Computed values

rock-salt zirconium(IV) carbide, (001) face, 9.3 Å film by DFT (PBEsol) => DOS within ~0.2 eV of EF 0.185 states/eV per atom
rutile tin(IV) oxide, (100) face, 11.9 Å film by DFT (r2SCAN) => electron affinity 6.38 eV; vs observed: SnO2 (P42/mnm): electron affinity = 4.8 eV
Hf4CN3 [Cmmm], neutral V(Hf) (next to 2 C and 4 N), 32-atom cell by DFT (PBE) => average nearest-neighbor outward relaxation at the defect site 0.081 Å, maximum host-atom displacement 0.110 Å
Co2Ni [P-3m1], (0001) surface, 6.0 Å film by DFT (LDA) => magnetic moment per atom 1.34 μ_B/atom
4H-gallium monoselenide, ultrathin sheet, 3 layers by PBE+D3(BJ) => ionization potential 5.32 eV; vs observed: GaSe (phase not stated): ionisation energy = 5.4 eV
RhSn [P213], (001) surface, 7.7 Å film by DFT (r2SCAN) => workfunction 4.48 eV
ordered Hf0.5Zr0.5Cl4 [P2] by DFT (LDA) (remark: doubtful: it includes the strain energy of another functional's geometry) => enthalpy of formation -2.02 eV per atom
AuCuIn2O4 [C2/m], (010) face, 8.3 Å film by PBE+D3(BJ) => electron affinity 4.44 eV
TiMo3N4 [P-6m2] by rSCAN => DOS within ~0.4 eV of EF 0.427 states/eV per atom
In2AlGaAs3Sb [Pm] by DFT (LDA) => enthalpy of mixing ΔH_mix from the Pm end members In2Ga2As3Sb and In2Al2As3Sb -3.238 meV/atom
Hf3ZrN4 [C2/m], (010) surface, 8.0 Å film by DFT (LDA) => workfunction 3.24 eV
nickel monosilicide [Pmmn], (100) face, 7.4 Å film by SevenNet-0 (machine-learned potential) (remark: doubtful) => surface energy σ 1.22 J m-2